When a supported Rh_6 cluster on bare c-TaN(100) with a distorted substrate (minimum-energy surface-parallel geometry) is calculated with GGA-PBEsol (remark: a soft, vacancy-free slab, unlike the real crystal), the shortest intracluster Rh–Rh distance is 2.56 Å, the minimum distance to surface N atoms is 2.02 Å, the net Bader charge of the cluster is -2.31 e, the cluster net spin magnetic moment from Hirshfeld analysis is 0.0 μ_B and the E_adh (vs. isolated cluster at its as-adsorbed geometry, positive if bound) is 17.92 eV.

We ran harmonic transition-state theory on rev-vdW-DF2 on the reaction SiCH3* → CH3* + Si* on Si-terminated C54-TiSi2(111) (remark: this method missed its lab check on barriers; the surface itself rearranges) and found that its 200 °C forward rate constant, log10(k/s⁻¹) is -1.7, its 300 °C forward rate constant, log10(k/s⁻¹) is 0.8, its 400 °C forward rate constant, log10(k/s⁻¹) is 2.6 and its log10 kb (s⁻¹ per site, unit coverages) at 300 °C is 4.2.

When the reaction Ru(tmm)(CO)3 → Ru(tmm)(CO)2* + CO (Ru(tmm)(CO)3 = tricarbonyl(trimethylenemethane)ruthenium) at a full inhibitor layer of trichloro(propyl)silane (bound by Si(nPr)Cl3 + H* → SiC3H7Cl2* + HCl; 2.6 per nm²), less one molecule per cell, on amorphous Si3N4 with surface densities of 4.3 NH2 and 4.3 NH per nm² (in-plane cell area 1.16 nm²) is calculated with r2SCAN+rVV10 (remark: not checked against measurements; an unconfirmed saddle; its edge-sharing tetrahedra may be unusually reactive; one patch of a glass that a learned potential made; the slab has a lower form), the apparent activation energy relative to the separated reactants is 1.56 eV, the Ea from the adsorbed state is 2.08 eV and the shift of the transition-state energy by the inhibitor, inhibited less uninhibited surface, each at its best site is 0.64 eV.

When an O atom (bonded to 4 Zn; 3.67 Å from the defect) at an O vacancy (charge +2; the missing O was bonded to 1 In, 1 Ga and 1 Zn; nearest metals Ga at 1.9 Å, In at 2.1 Å, Zn at 2.3 Å, Zn at 3.2 Å and Zn at 3.3 Å) in amorphous In-Ga-Zn oxide (In:Ga:Zn = 1:1:4) is calculated with r2SCAN meta-GGA (remark: such values missed their lab check; a learned potential made the glass; includes a lasting rearrangement of the glass), the nuclear quadrupole coupling constant C_Q of ¹⁷O is 1.33 MHz and the asymmetry parameter η of the electric field gradient tensor is 0.80.

When As_Al in wurtzite aluminium nitride (charge -1, spin 1/2, about Cs symmetry, nucleus: N with 3 Al at 1.82 to 1.83 Å, 2.49 Å from the atom with the most spin) is calculated with PBEsol on HSE06 geometries (remark: this charge is never the stable one), the a_iso(¹⁴N) is 49.3 MHz, the nitrogen-14 anisotropic hyperfine parameter (A∥ − a)/2 is 9.06 MHz, the ¹⁴N nuclear quadrupole coupling constant is 0.71 MHz and the Voronoi spin population of the atom is 0.199 electrons.

We ran RPBE + dilute-defect thermodynamics on cubic OsAl (space group Pm-3m) (Os excess of 0.2 at.%) (remark: the same calculation in r2SCAN missed its lab check on diffusion in compounds; uses lower magnetic states in which it wasn't relaxed) and found that its effective activation energy for Al vacancy-mediated diffusion at 300 °C (formation + migration) is 4.36 eV, its effective activation energy for Os vacancy-mediated diffusion at 300 °C (formation + migration) is 4.58 eV, its apparent diffusion activation energy at 300 °C, Al antisite–vacancy complex mechanism, formation plus migration is 6.38 eV and its effective activation energy for diffusion via the Os interstitial at 300 °C (formation + migration) is 5.50 eV.

When the aqueous conversion of [Zn(C3H4N2)2(H2O)4]²⁺ (octahedral, singlet, ligand bound by 2 ring N, protonated at ring N ×2) to [Zn(C3H4N2)2(H2O)2]²⁺ (tetrahedral, singlet, ligand bound by 2 ring N, protonated at ring N ×2) (balanced by liquid water; ligand, in any protonation state: pyrazole) is calculated with r2SCAN-D4/SMD//B3LYP-D4 with no outer waters (remark: not checked against measurements), the ΔG° at 25 °C is 12.7 kJ mol⁻¹.

When GaAs (F-43m) with 6.25% of the As atoms replaced by Se (1.4×10²¹ cm⁻³) (periodic dopants in the neutral charge state, lattice vectors of the r2SCAN-relaxed undoped host, spin-orbit effects omitted) is calculated with r2SCAN meta-GGA (remark: not checked against measurements; the Fermi level is uncertain; the sampled k-points may miss some valleys), the EF relative to the CB edge is 0.921 eV.

When gaseous RhH2Cl⁻ (doublet, anion of: chlorodihydridorhodium) is calculated with ωB97X-D3(BJ), the harmonic normal-mode frequency no. 1 of 6 counted from the lowest is 175 cm^-1, the harmonic normal-mode frequency no. 2 of 6 counted from the lowest is 260 cm^-1, the harmonic normal-mode frequency no. 3 of 6 counted from the lowest is 338 cm^-1, the harmonic normal-mode frequency no. 4 of 6 counted from the lowest is 722 cm^-1, the harmonic normal-mode frequency no. 5 of 6 counted from the lowest is 2026 cm^-1 and the harmonic normal-mode frequency no. 6 of 6 counted from the lowest is 2131 cm^-1.

We ran r2SCAN+rVV10 on zinc blende GaN with Mg on 12.5% of the cation sites and Ti on 12.5% of the cation sites (stress-free, one quasi-random Ga36Mg6Ti6N48 cell) and found that its average Bader charge per Ga atom is 1.64 e, its average Bader charge per Ti atom is 2.03 e, its average Bader charge per Mg atom is 1.69 e and its average Bader charge per N atom is -1.70 e.

When orthorhombic W2CoB2 (space group Immm) (r2SCAN-relaxed structure, a < b < c) is calculated with GGA-PBEsol, the resistivity–mean free path product for transport along a, constant-λ approximation is 10.5 ×10⁻¹⁶ Ω m², the (ρ₀λ)_b, constant mean free path is 8.68 ×10⁻¹⁶ Ω m², the ρ₀λ product along c (constant mean free path approximation) is 14.8 ×10⁻¹⁶ Ω m² and the resistivity scaling figure of merit ρλ (constant-λ approximation, from orientation-averaged σ) is 10.8 ×10⁻¹⁶ Ω m².

We ran r2SCAN meta-GGA on wurtzite GaN with Sc on 33.3% of the cation sites ((0001) film at +3% biaxial strain, one quasi-random Ga32Sc16N48 cell, single domain) (remark: not checked against measurements) and found that its piezoelectric coefficient e33 is 2.69 C/m2, its piezoelectric coefficient e31 is -0.35 C/m2, its piezoelectric coefficient e15 is -0.07 C/m2 and its e31,eff of a substrate-clamped thin film is -2.04 C/m2.

We ran LAK on r2SCAN geometries on a Ga atom (bonded to 4 O; 3.94 Å from the defect) at interstitial H (charge -1; as H on metal; nearest metals In at 1.9 Å, In at 2.0 Å, In at 3.6 Å, In at 3.7 Å and In at 3.7 Å) in reduced-density amorphous InGaZnO4 (ρ = 5.53 g cm⁻³) (remark: such values missed their lab check; a learned potential made the glass; usually not the lowest form at this charge) and found that its ⁷¹Ga quadrupolar coupling constant C_Q is 14.1 MHz.

When the recoil ejection of Al from the surface of bare Al(100) (kick along the outward normal to the Al atom, which has 8 Al-Al bonds to the surface and is outermost, 1.27 nm² cell at 0 K, one trajectory after a recoil of 4.473 eV) is calculated with r2SCAN molecular dynamics, the height gained by the aluminum atom after 83.69 fs is 3.55 Å and the height gained by the aluminum atom after 105.64 fs is 4.08 Å.

We ran r2SCAN+rVV10 on the short-circuited TiN(111)/wz-AlN(0001)/TiN(111) heterostructure with each electrode terminated by its Ti plane (single-domain slab with 10 cation planes, rock-salt-structured TiN strained to match it, abrupt contacts, planes indexed in the direction of the polarization) (remark: not checked against measurements) and found that its average Bader charge of the cations in cation plane 7 is 2.40 e, its average Bader charge of the cations in cation plane 8 is 2.40 e, its average Bader charge of the cations in cation plane 9 is 2.40 e and its average Bader charge of the cations in cation plane 10 is 1.46 e.

When Si-Si bond cleavage in SiH2(OH)-Si(SiH3)3 (a cluster model of silicon) by F⁻ in aqueous solution (3 extra explicit H2O, [etchant] = 1 M, associative pathway) is calculated with B3LYP-D4/C-PCM (remark: this method missed its lab check; B3LYP-D4 and ωB97M-V disagree, so the saddle may be misplaced), the Gibbs energy change at 25 °C on going from the structure at the foot of the ωB97M-V barrier to the one at its top is 78.9 kJ mol⁻¹.

We ran optB88-vdW//rev-vdW-DF2 on the reaction Rh(acac)(CO)2* → Rh(acac)(CO)* + CO* on Rh(111) precovered with 10.2 O per nm² (1.57 nm² cell, acac: acetylacetonate) (remark: the same calculation in rev-vdW-DF2 missed its lab check on clean surfaces' barriers; DFT didn't follow the whole path) and found that its Ea from the adsorbed reactant is 0.43 eV.

When the reaction Ru(MeCp)2(g) + 5 H2(g) → Ru(s) + 6 C2H4(g) is calculated with ωB97M(2) with measured sublimation enthalpies (remark: the same calculation in ωB97M-V missed its lab check), the ΔHr at 298 K is 2.16 eV.

When an O atom (bonded to 3 In and 1 Zn; 3.22 Å from the defect) at interstitial H (charge -1; as H on metal; nearest metals In at 1.7 Å, In at 3.1 Å, In at 3.3 Å, Ga at 3.6 Å and Zn at 3.7 Å) in amorphous InGaZnO_x (In/Ga/Zn molar ratio 3/1/2) is calculated with HSE06 on r2SCAN geometries (remark: such values missed their lab check; a learned potential made the glass; usually not the lowest form at this charge; the sign means little, as η is near 1), the nuclear quadrupole coupling constant C_Q of ¹⁷O is 2.79 MHz.

We ran ωB97M-V/SMD//B3LYP-D4 with no outer waters and a literature proton hydration energy on the aqueous half-reaction [MoO2Cl2(OH)(H2O)]⁻ + e⁻ ⇌ [MoO2Cl2(OH)]²⁻ + H2O (remark: this method missed its lab check; the method's mean absolute error on like measurements is 0.49 V) and found that its standard electrode potential relative to the standard hydrogen electrode (SHE) is -0.08 V.

We ran PBEsol on r2SCAN+rVV10 geometries on a rutile cell of 8 TiO2 formula units with 2 Ti replaced with Al and 1 O atom removed (most stable candidate in the search, (101) layer of P1 symmetry locked in plane to the IrO2 lattice, rutile prototype axes) (remark: not checked against measurements) and found that its a-axis Born effective charge averaged over the O atoms is -2.58 e, its mean Born charge of oxygen in the b direction is -2.50 e and its average Born effective charge of O along the c axis is -3.02 e.

When w-GaN ((0001) thin film under -2% biaxial strain) is calculated with r2SCAN+rVV10 (remark: not checked against measurements), the open-circuit longitudinal sound velocity along the c axis is 8.45 km s⁻¹.

We ran r2SCAN+rVV10//rev-vdW-DF2 on an adsorbed CO layer on the Si-terminated (210) surface of TiSi (lattice constants b < c < a) (slab cell with a surface area of 0.97 nm²) (remark: not checked against measurements) and found that its integral adsorption energy per adsorbate at 10.3 nm⁻² (negative if bound) is -1.19 eV and its integral adsorption energy per adsorbate at 13.3 nm⁻² (negative if bound) is -0.94 eV.

When NHN adsorbed on Hf/N-terminated HfN(100) is calculated with optB88-vdW//rev-vdW-DF2 (remark: the same calculation in rev-vdW-DF2 missed its lab check; the program warned about an electronic state), the ΔE_form (ref. NH3(g) and H2(g)) is 0.64 eV.

We ran GGA-PBEsol on orthorhombic Ba3Pb5 (space group Cmcm) (r2SCAN-optimized geometry with lattice parameters b < a < c) and found that its Sharvin conductance per unit area through the (111) plane is 0.195 ×10¹⁵ S/m².

We ran PBE0-D3(BJ)/SMD//B3LYP-D4 with no outer waters on the ligand-exchange equilibrium [Pb(H2O)6]²⁺ + C6H5N3 ⇌ [Pb(C6H5N3)(H2O)4]²⁺ + 2 H2O in water (ligand, in any protonation state: benzotriazole) (remark: the same calculation in ωB97M-V/SMD missed its lab check; the method's mean absolute error on like measurements is 8.8 log units) and found that its log10 of the association constant at 25 °C is -0.3.

We ran LAK on r2SCAN geometries on an O atom (bonded to 2 Ga and 1 Zn; 2.96 Å from the defect) at an O vacancy holding one H (charge -1; as H on metal; the missing O was bonded to 1 Ga and 3 Zn; nearest metals Ga at 1.5 Å, Zn at 1.7 Å, Zn at 1.8 Å, Zn at 2.0 Å and Ga at 3.3 Å) in a-Ga-Zn-O (cation ratio Ga:Zn = 1:1) (remark: such values missed their lab check; a learned potential made the glass; metals trap two of the electrons, and in HSE06 such forms are almost never as stable as charge +1; the sign means little, as η is near 1) and found that its nuclear quadrupole coupling constant C_Q of ¹⁷O is 4.57 MHz.

We ran transition-state theory on HSE06-D3(BJ)//r2SCAN+rVV10 on the reaction O-H* + MoF6 → O-MoF5* + HF at a full inhibitor layer of ethanol (bound by EtOH + OH* → C2H5O* + H2O; 5.4 per nm²) on amorphous Al2O3 surface bearing 7.2 OH groups per nm² (supercell area 1.11 nm², p_gas = 10 Pa) (remark: not checked against measurements; from a constrained structure, not a true saddle; one patch of a glass that a learned potential made; the slab has a lower form; with estimated vibrations) and found that its lg(r_net / s⁻¹) per site, competing pathways excluded, T = 250 °C is -3.0, its lg(r_net / s⁻¹) per site, competing pathways excluded, T = 400 °C is -2.6 and its lg(r_net / s⁻¹) per site, competing pathways excluded, T = 550 °C is -2.3.

We ran ωB97M-V//ωB97X-D3(BJ) on gaseous Mo(CO)4(NH3)⁺ (cation of: amminetetracarbonylmolybdenum) and found that its ground-state spin multiplicity (2S + 1) is 2.

We ran HSE06 + transition-state theory with r2SCAN prefactors on interstitial H in amorphous In-Ga-Zn oxide (In:Ga:Zn = 5:1:3) (168-atom sample no. 2) (remark: a learned potential made the glass; the activation energy is too high, to judge by measurements) and found that its log10 of the defect diffusion coefficient in cm²/s for charge state +1 at 100 °C is -22.2, its log10 of the defect diffusion coefficient in cm²/s for charge state +1 at 200 °C is -17.5, its log10 of the defect diffusion coefficient in cm²/s for charge state +1 at 300 °C is -14.5 and its log10 of the defect diffusion coefficient in cm²/s for charge state +1 at 400 °C is -12.4.

We ran RPBE + a Boltzmann size-effect model on Ti2Rh (space group I4/mmm) (averaged over orientations, single crystal with fully diffuse surfaces) (remark: not checked against measurements; its bulk resistivity comes from a calculation that missed its lab check) and found that its 295 K resistivity of a square nanowire, 5 nm × 5 nm cross-section is 43.6 micro-ohm cm, its 295 K resistivity of a square nanowire, 10 nm × 10 nm cross-section is 27.7 micro-ohm cm, its 295 K resistivity of a square nanowire, 20 nm × 20 nm cross-section is 19.7 micro-ohm cm and its 295 K resistivity of a square nanowire, 50 nm × 50 nm cross-section is 14.9 micro-ohm cm.

When bare Cu(110) following iodine adsorption, 11.2 × 10¹⁴ cm⁻² I added (0.72 nm² slab cell) is calculated with r2SCAN+rVV10 (remark: a rebuilt layer, which a real surface needn't reach), the mean Bader charge per added iodine atom bonded to 3 Cu is -0.27 e and the mean I-Cu bond distance for added I coordinated to 3 Cu is 2.649 Å.